Calculated properties

formula & space group & functional & net magnetization [μB per atom] \\
\hline
Cr3Si-type trimolybdenum silicide & - & PBEsol & 0.0 \\
Bi$_3$Ga$_3$Zr$_{10}$ & P-62m & r2SCAN & 0.0 \\
Mg$_2$Te$_3$O$_8$ & C2/c & HSE06 & 0.0 \\
TlAg4Se3 & P4/mmm & r2SCAN & 0.0 \\